| compound | space group | theory | result |
|---|---|---|---|
| SrPt8P2 | C2/m | r2SCAN | unscreened plasma energy of free electrons 3.86 eV; least unscreened plasma energy over polarisations 3.00 eV; plasmonic quality −ε1/ε2 at 633 nm 0.22; sunlight absorbed by an opaque piece 39 %; daylight through a 10 nm film 25 %; width of hyperbolic range 0.00 eV |
| scandium iridium silicide (Sc$_2$IrSi) | Amm2, orthorhombic | r2SCAN | unscreened plasma energy of free electrons 3.75 eV; least unscreened plasma energy over polarisations 2.40 eV; lowest plasmon 15.92 eV; plasmonic quality −ε1/ε2 at 633 nm 0.49; sunlight absorbed by an opaque piece 40 %; daylight through a 10 nm film 26 % |
| Ba2AuGa3Sn4 | P-4m2 | r2SCAN | unscreened plasma energy of free electrons 4.63 eV; least unscreened plasma energy over polarisations 1.58 eV; lowest plasmon 11.39 eV; plasmonic quality −ε1/ε2 at 633 nm 0.11; sunlight absorbed by an opaque piece 38 %; daylight through a 10 nm film 20 % |
| Y$_6$Si$_2$Te$_3$Se | C2/m, monoclinic | r2SCAN+rVV10 | unscreened plasma energy of free electrons 3.46 eV; least unscreened plasma energy over polarisations 2.88 eV; lowest plasmon 1.06 eV; width of clear window above plasmon 0.00 eV; sunlight absorbed by an opaque piece 63 %; daylight through a 10 nm film 46 % |
| YIr3P | I4mm | r2SCAN | unscreened plasma energy of free electrons 3.53 eV; least unscreened plasma energy over polarisations 2.81 eV; plasmonic quality −ε1/ε2 at 633 nm 0.12; sunlight absorbed by an opaque piece 40 %; daylight through a 10 nm film 23 %; mean interband ε2 from 800 to 2500 nm 46 |
| magnesium platinum silicide (Mg$_3$Pt$_{12}$Si) | P4/mmm, tetragonal | r2SCAN | unscreened plasma energy of free electrons 4.53 eV; least unscreened plasma energy over polarisations 3.76 eV; lowest plasmon 20.18 eV; sunlight absorbed by an opaque piece 36 %; daylight through a 10 nm film 14 %; width of hyperbolic range 0.00 eV |
| intermetallic NbVIrPt | Pmmm, orthorhombic | r2SCAN | unscreened plasma energy of free electrons 4.85 eV; least unscreened plasma energy over polarisations 4.66 eV; lowest plasmon 13.11 eV; sunlight absorbed by an opaque piece 39 %; daylight through a 10 nm film 13 %; width of hyperbolic range 0.00 eV |
| intermetallic HfNbIr$_2$ | P4/mmm, tetragonal | r2SCAN | unscreened plasma energy of free electrons 6.29 eV; least unscreened plasma energy over polarisations 6.14 eV; lowest plasmon 23.37 eV; sunlight absorbed by an opaque piece 40 %; daylight through a 10 nm film 17 %; width of hyperbolic range 0.00 eV |
| intermetallic Ag$_2$Zn$_3$Al$_4$ | P3m1, trigonal | r2SCAN | unscreened plasma energy of free electrons 6.95 eV; least unscreened plasma energy over polarisations 6.41 eV; lowest plasmon 12.84 eV; plasmonic quality −ε1/ε2 at 633 nm 2.4; sunlight absorbed by an opaque piece 11 %; daylight through a 10 nm film 12 % |
| Ga2GeSb | I-42d | r2SCAN+rVV10 | unscreened plasma energy of free electrons 5.10 eV; least unscreened plasma energy over polarisations 5.04 eV; lowest plasmon 14.49 eV; sunlight absorbed by an opaque piece 53 %; daylight through a 10 nm film 61 %; width of hyperbolic range 0.00 eV |
| intermetallic HfZr$_2$Al | P4/mmm, tetragonal | r2SCAN | unscreened plasma energy of free electrons 4.59 eV; least unscreened plasma energy over polarisations 4.15 eV; lowest plasmon 16.37 eV; plasmonic quality −ε1/ε2 at 633 nm 0.17; sunlight absorbed by an opaque piece 41 %; daylight through a 10 nm film 26 % |
| Sc3ZrZn2 | P4/mmm | r2SCAN | unscreened plasma energy of free electrons 3.33 eV; least unscreened plasma energy over polarisations 2.36 eV; lowest plasmon 13.86 eV; sunlight absorbed by an opaque piece 45 %; daylight through a 10 nm film 29 %; width of hyperbolic range 0.00 eV |